First-principles data

At the HSE06 hybrid DFT level, KUTiO5 (space group C2/c, monoclinic) shows a calculated band gap of 3.81 eV. At the HSE06 hybrid DFT level, VPS4 (space group C2/m) shows a calculated band gap of 0.89 eV. At the HSE06 hybrid DFT level, SrCaI2Br2 (space group C2/m, monoclinic) shows a calculated band gap of 4.91 eV. At the HSE06 hybrid DFT level, Cs3PdCl5 (space group P4/mbm, tetragonal) shows a calculated band gap of 3.47 eV. At the HSE06 hybrid DFT level, SrIrO4 (space group C2/c, monoclinic) shows a calculated band gap of 1.92 eV. According to HSE06 hybrid DFT, NaBrO2 (space group P2_1/c, monoclinic) has a calculated band gap of 3.64 eV. At the r2SCAN meta-GGA level, RbLiV2O6 (space group C2/c) shows a calculated band gap of 3.22 eV. According to HSE06 hybrid DFT, HgOsO4 (space group C2/c) has a calculated band gap of 0.00 eV. According to HSE06 hybrid DFT, Y3CuO6 (space group P-1, triclinic) has a calculated band gap of 2.26 eV. At the HSE06 hybrid DFT level, GdPuO4 (space group I4_1/amd, tetragonal) shows a calculated band gap of 1.55 eV. According to HSE06 hybrid DFT, KZn2AsH2 (space group P2_1/m, monoclinic) has a calculated band gap of 2.72 eV. According to r²SCAN+U+rVV10, MnAlCl6 (space group C2, monoclinic) has a calculated band gap of 0.39 eV. According to HSE06 hybrid DFT, K2FeBr4 (space group P-1, triclinic) has a calculated band gap of 3.62 eV. At the HSE06 hybrid DFT level, LiCeO2 (space group P2_1/c, monoclinic) shows a calculated band gap of 2.88 eV. At the HSE06 hybrid DFT level, CrRuRh4 (space group C2/m, monoclinic) shows a calculated band gap of 0.00 eV. According to HSE06 hybrid DFT, SrIn2Sn (space group P4/mmm, tetragonal) has a calculated band gap of 0.00 eV.